{"formula": "isolated Mo adatom on Cu(111) with 25% Pd in the top layer", "xc": "GGA-PBEsol", "remark": "the same calculation in r2SCAN+rVV10 missed its lab check on metal adatoms; the added element's arrangement is assumed", "adsorption energy from the free atom (negative if bound) [eV]": -2.973}
{"formula": "gas-phase dissociative ionization e⁻ + BH2(OiPr) → BH(OiPr) + H⁺ + 2 e⁻", "xc": "B2GP-PLYP-D3(BJ)//ωB97X-D3(BJ)", "remark": "not checked against measurements", "thermochemical threshold energy at 0 K [eV]": 17.93}